1. Mo-doped ZnO (P63mc, 2.08% of Zn sites substituted, 8.8×10²⁰ cm⁻³), periodic charge-neutral doping, pristine r2SCAN lattice constants, SOC not included: r²SCAN (remark: not checked against measurements) mean energy of the lowest majority-spin Mo d level in the conduction band (above the valence band edge) 3.12 eV, bottom of the lowest majority-spin Mo d level in the conduction band (above the valence band edge) 3.00 eV, top of the lowest majority-spin Mo d level in the conduction band (above the valence band edge) 3.18 eV, occupancy f of the lowest Mo-d level in the CB (majority spin) 0.0 %, share on Mo of the lowest majority-spin Mo d level in the conduction band 48 %
2. SnO2:Mo (P42/mnm, 4.17% of the Sn sublattice, [Mo] = 1.1×10²¹ cm⁻³), periodic charge-neutral doping, pristine r2SCAN lattice constants, SOC not included: r²SCAN (remark: not checked against measurements; dopant states pin the Fermi level, so the carrier count is an estimate) mean energy of the lowest majority-spin Mo d level in the conduction band (above the valence band edge) 2.16 eV, bottom of the lowest majority-spin Mo d level in the conduction band (above the valence band edge) 2.14 eV, top of the lowest majority-spin Mo d level in the conduction band (above the valence band edge) 2.19 eV, occupancy f of the lowest Mo-d level in the CB (majority spin) 93 %, share on Mo of the lowest majority-spin Mo d level in the conduction band 71 %